Simulation summary

pristine Ru(0001), reaction Hf(OtBu)4 → C16H35HfO4* + H* (by C-H scission; Hf(OtBu)4 = tetrakis(tert-butoxo)hafnium) at a full inhibitor layer of ethanol (bound by EtOH → C2H5O* + ½ H2; 5.7 per nm²), less one molecule per cell,, 1.57 nm² cell; r2SCAN+rVV10 (remark: not checked against measurements; the inhibitors move aside, over an unknown barrier); reaction energy (from the separated reactants to the adsorbed products) -0.49 eV
amorphous SiO2 with 4.1×10¹⁴ OH/cm², reaction O-[C3H9Si]* + WCl5 → O-WCl4* + [C3H9Si]Cl at a full inhibitor layer of (dimethylamino)trimethylsilane (bound by SiMe3(NMe2) + H* → SiC3H9* + C2H7N; 2.8 per nm²), less one molecule per cell,, 1.45 nm² cell; rev-vdW-DF2//r2SCAN+rVV10 (remark: not checked against measurements; one patch of a glass that a learned potential made; the slab has a lower form); reaction energy (from the separated reactants to the adsorbed products) -0.25 eV; reaction energy (from the separated reactants to the separated products) -0.03 eV
cyclo[CH(O)CHCHCHCH]_ad → CHCHCHCHCHO_ad on the (110) surface of Mo; r2SCAN+rVV10//rev-vdW-DF2 (remark: not checked against measurements); reaction energy (each species adsorbed separately) -0.54 eV
the reaction Rh(acac)(CO)2* → Rh(CH3C(O)CHC(CH2)O)(CO)2* + H* on Rh(211), acac: acetylacetonate; r2SCAN+rVV10//rev-vdW-DF2 (remark: this method puts whole depositions too far uphill; the slab's lower magnetic state isn't used); reaction energy (each species adsorbed separately) -0.40 eV
formation of cyclo[CCCH2CH2CCHCH2CH]* and H* from cyclo[CCH2CH2CHCCHCH2CH]* on the Ir(111) facet; rev-vdW-DF2 (remark: not checked against measurements); reaction energy (each species adsorbed separately) -0.29 eV